DFT results

1. amorphous InGaZnO4 quenched at 3 K/ps, Ga atom (with a share of the trapped electrons; neighbours O at 1.86, 1.91 and 1.93 Å; nearest metal Zn at 2.54 Å; 1.45 Å from the defect) at an O vacancy (charge 0; the missing O was bonded to 1 In, 1 Ga and 2 Zn; nearest metals Ga at 1.5 Å, Zn at 1.5 Å, In at 2.2 Å, Zn at 2.5 Å and Zn at 3.6 Å): r2SCAN ΔSCF (remark: not checked against measurements; a learned potential made the glass) ΔEB(Ga 2p) with respect to the pristine-film Ga average -0.48 eV